Computed values

* amorphous InGaZnO₄, Zn atom (bonded to 4 O at 1.93 to 2.07 Å), defect-free, quenched sample 8: HSE06 on r2SCAN geometries (remark: such values missed their lab check; a learned potential made the glass) C_Q (e²qQ/h) of ⁶⁷Zn 19.1 MHz